Calculated properties

According to SOGGA, Sc2FeRuIn2 (space group Amm2) (+3.6% uniaxial strain along [100]) has a calculated VBM–CBM gap of 0.00 eV.